{"compound": "Hf2NbS3Te3", "space_group": "P3m1", "method": "v2-sregTM", "density of states within about 0.4 eV of the Fermi level [states/eV per atom]": 0.424}
{"compound": "Ga3Al3PAs5", "space_group": "Pm", "system": "neutral As vacancy (site 5 of 5), 24-atom host supercell", "method": "DFT (r2SCAN)", "mean outward shift of the defect site's first shell of neighbours [Å]": -0.123, "largest shift of a host atom [Å]": 0.274}
{"compound": "BaLaZn2Si2", "space_group": "P-3m1", "system": "Ba-site Rb, 25% Rb doping", "method": "HISS", "density of states within about 0.4 eV of the Fermi level [states/eV per atom]": 0.344}
{"compound": "Al2In13Ga9Se24", "space_group": "P3", "system": "well-separated dopants", "method": "r²SCAN+D3(BJ)", "interaction energy of the pair (negative for attraction) [eV]": -0.089}
{"compound": "WPt4Cu3", "space_group": "I4/mmm", "system": "(100) surface, 3.9 Å film", "method": "BEEF-vdW", "density of states within about 0.2 eV of the Fermi level [states/eV per atom]": 0.794}
{"compound": "In2SiSTe2", "space_group": "Fmm2", "method": "DFT (PBEsol)", "lattice constant c [Å]": 19.77, "density [g/cm³]": 5.505, "mean distance to the nearest neighbour [Å]": 2.659, "mean distance from Si to its nearest neighbour [Å]": 2.196}
{"compound": "Ba2Nb5O9", "space_group": "P4/mmm", "method": "r²SCAN+SOC", "density of states within about 0.4 eV of the Fermi level [states/eV per atom]": 0.169}
{"compound": "MnNb2S6", "system": "neutral Nb vacancy in a sheet, 27-atom host supercell", "method": "hybrid DFT (HSE06)", "remark": "not the ground state; doubtful: this k-mesh is coarse for a metal", "work function [eV]": 5.8}
{"compound": "(100) Nb2RuSi2 surface", "space_group": "P4/mbm", "system": "6.1 Å thick layer", "method": "DFT (PBEsol)", "surface energy [J/m2]": 2.8}
{"compound": "BiNO4", "space_group": "Aem2", "system": "neutral O vacancy (site 1 of 3), relative to the pure elements, supercell of 48 atoms", "method": "HSE06+D3(BJ)", "remark": "doubtful: it includes the strain energy of another functional's geometry", "formation energy [eV]": 3.6}
{"compound": "Y2Cu3InGa4", "space_group": "C222", "system": "Ga-site Al (site 1 of 3), 1-in-12 replacement", "method": "DFT (r2SCAN)", "density of states within about 0.4 eV of the Fermi level [states/eV per atom]": 0.336}
{"compound": "FePd7", "space_group": "I4/mmm", "method": "hybrid DFT (HSE06)", "density of states within about 0.4 eV of the Fermi level [states/eV per atom]": 0.477, "spin polarisation near the Fermi level [%]": -54.25, "largest spin moment on one atom [μB]": 3.828}
{"compound": "(100) UPS surface", "space_group": "P4/nmm", "system": "11.1 Å thick layer", "method": "LDA+SOC", "remark": "doubtful: it includes the strain energy of another functional's geometry", "surface energy [J/m2]": 1.6}
{"compound": "Ca4Cd3HgGe4", "space_group": "I-42m", "method": "DFT-LDA", "remark": "doubtful: it includes the strain energy of another functional's geometry", "formation energy [eV/atom]": -0.5}
{"compound": "copper indium ditelluride", "space_group": "R3m", "method": "MVS", "density of states within about 0.4 eV of the Fermi level [states/eV per atom]": 0.057}
{"compound": "(100) BaIrRhB2 surface", "space_group": "I-4m2", "system": "7.8 Å thick layer", "method": "DFT (r2SCAN)", "work function [eV]": 3.7}
{"compound": "(001) NbRu6Al5 surface", "space_group": "Immm", "system": "12.7 Å thick layer", "method": "SG4", "density of states within about 0.2 eV of the Fermi level [states/eV per atom]": 0.809}
{"compound": "Fe3Al2Si3", "space_group": "P-1", "system": "Al-site W (15-fold site), 1-in-8 replacement", "method": "optB86b-vdW", "remark": "doubtful: the moment doesn't fit the electron count, so bands are partly filled on this k-mesh", "computed gap between filled and empty levels [eV]": 0.000}
{"compound": "Ti2Pd2Ag", "system": "(100) film, about 15 Å thick (on the ordered crystal's own axes)", "method": "hybrid DFT (HSE06)", "remark": "doubtful: the cells may be in different spin or electronic states, so their differences needn't come from the stated change", "work function [eV]": 4.0}
{"compound": "AgCu2", "space_group": "I4/mmm", "system": "(110) surface, 7.7 Å film", "method": "mBEEF", "work function [eV]": 4.3}
{"compound": "FeIr2", "space_group": "P-3m1", "system": "Fe-site Ru, 1-in-9 replacement", "method": "DFT (r2SCAN)", "density of states within about 0.4 eV of the Fermi level [states/eV per atom]": 0.947, "spin polarisation near the Fermi level [%]": 0.63, "net spin moment of the cell [μB]": 23.5, "largest spin moment on one atom [μB]": 3.065}
{"compound": "Sn3P4", "space_group": "R-3m", "system": "(11-20) surface, 8.2 Å film", "method": "r²SCAN+D3(BJ)-ATM", "electron affinity [eV]": 4.7}
{"compound": "HfZrN", "space_group": "P3m1", "system": "N-site O, 1-in-9 replacement", "method": "DFT (PBEsol)", "substitution energy [eV]": -1.5}
{"compound": "Ba2Ga3Al", "space_group": "Fmmm", "system": "neutral Ba vacancy (next to 2 Al and 10 Ga), 24-atom host supercell", "method": "hybrid DFT (HSE06)", "density of states within about 0.4 eV of the Fermi level [states/eV per atom]": 0.522}
{"compound": "HfTiMoNi", "space_group": "F-43m", "system": "neutral Ni-on-Ti antisite defect, 32-atom host supercell", "method": "DFT (PBEsol)", "density of states within about 0.4 eV of the Fermi level [states/eV per atom]": 0.758}
{"compound": "Ba4Cu4TeSSe4", "space_group": "P-1", "method": "hybrid DFT (HSE06)", "density [g/cm³]": 5.770, "mean distance to the nearest neighbour [Å]": 2.665, "lattice constant a [Å]": 6.660, "lattice constant b [Å]": 7.398, "lattice constant c [Å]": 8.615, "mean distance from S to its 2 nearest neighbours [Å]": 2.391}
{"compound": "SrAu3Sn2", "space_group": "P-1", "system": "neutral Sn vacancy (7-fold site), 24-atom cell", "method": "DFT (r2SCAN)", "density of states within about 0.4 eV of the Fermi level [states/eV per atom]": 0.328}
{"compound": "La4Ni8AgAuSb6", "space_group": "I-42m", "method": "r²SCAN-L", "remark": "doubtful: it includes the strain energy of another functional's geometry", "energy of mixing from La2Ni4AuSb3 and La2Ni4AgSb3 in the P-4m2 structure [meV/atom]": -0.567}
{"compound": "(110) Cd2OS surface", "space_group": "I-42d", "system": "3.9 Å thick layer", "method": "MS2", "electron affinity [eV]": 4.2}
{"compound": "MnFe3Co2Ni4", "space_group": "Pmm2", "method": "DFT (r2SCAN)", "remark": "doubtful", "bulk modulus [GPa]": 182}
{"compound": "Ti12AlCd3P2", "space_group": "P-6", "method": "PET-OMat-S (machine-learned potential)", "shear modulus (Hill average) [GPa]": 37.61, "Young's modulus (Hill average) [GPa]": 101.1, "highest zone-centre vibration of the computed cell [cm⁻¹]": 436.9, "energy of mixing from Ti6Cd2P and Ti6Al2P in the P-62m structure [meV/atom]": 6.737, "Poisson's ratio (Hill average)": 0.344, "longitudinal speed of sound in a polycrystal [km/s]": 5.449}
{"compound": "(11-20) Eu2O2S surface", "space_group": "P-3m1", "system": "3.8 Å thick layer", "method": "CHGNet 0.3.0 (machine-learned potential)", "surface energy [J/m2]": 0.7}